Compound & Symmetry & Functional & Remark & Static dielectric constant & experiment \\
\hline
junitoite (CaZn2Si2O7·H2O) & - & DFT-r2SCAN & - & 7.5 & - \\
Mg3SeS2 & Immm & DFT-r2SCAN & - & 16.1 & - \\
skippenite (Bi2TeSe2) & - & r2SCAN and r2SCAN+rVV10 & - & 73.3 & - \\
CuCrS2 & R3m & r2SCAN and PBEsol+U & - & 17.2 & - \\
GeSi2O6 & C2/c & DFT-r2SCAN & - & 4.5 & - \\
Sr2Ir(OH)8 & P21/c & r2SCAN and HSE06 & - & 8.2 & - \\
Sr5Al2F16 & Ccce & DFT-r2SCAN & has imaginary modes & 7.8 & - \\
Ag2PdF5 & Immm & r2SCAN and HSE06 & - & 8.6 & - \\
La2Se2S & Cmc21 & r2SCAN and r2SCAN+rVV10 & - & 18.2 & - \\
Cs3MnCl5 & I4/mcm & r2SCAN+U+rVV10 and HSE06 & - & 6.0 & - \\
Ba2LaInO5 & Cmc21 & DFT-r2SCAN & - & 20.2 & - \\
chalcopyrite-type BeSiP2 & - & DFT-r2SCAN & - & 9.8 & - \\
W3MoSe4S4 & P-6m2 & r2SCAN and r2SCAN+rVV10 & - & 11.7 & - \\
CaAl2SiO6 & C2 & DFT-r2SCAN & - & 8.9 & - \\
Fe5Si3O12 & Cc & r2SCAN+U and HSE06 & - & 18.2 & - \\
W3MoSe6S2 & P3m1 & r2SCAN and r2SCAN+rVV10 & - & 12.0 & - \\
NaClO3 & P213 & DFT-r2SCAN & - & 5.1 & static permittivity = 5.28 \\
AuSnF6 & P-1 & r2SCAN+rVV10 and HSE06 & - & 5.9 & - \\
Ba3Te2S & Immm & r2SCAN and r2SCAN+rVV10 & - & 14.3 & - \\
K2CoF4 & C2/m & r2SCAN+U and HSE06 & - & 6.7 & - \\
Cu4ZnFeGe2S8 & Amm2 & r2SCAN and HSE06 & - & 8.8 & - \\
InCrWO6 & P-31c & r2SCAN+U and HSE06 & - & 21.1 & - \\
KHSeO3 & P-1 & DFT-r2SCAN & - & 6.4 & - \\
CdBeS2 & Pmc21 & DFT-r2SCAN & - & 8.8 & - \\